Simulation summary

1. Be₂MgTe₃ (Cc, monoclinic), (010) surface plane: r2SCAN meta-GGA surface formation energy 0.40 J m⁻²
2. HgCa₂ (Pnma, orthorhombic), (210) surface plane: r2SCAN meta-GGA surface formation energy 0.60 J m⁻²
3. Ti₂GeC MAX phase, (101̄1) surface plane: r2SCAN meta-GGA surface formation energy 2.09 J m⁻²
4. CuBiOTe (P4/nmm, tetragonal), (201) surface plane: r2SCAN meta-GGA surface formation energy 0.39 J m⁻²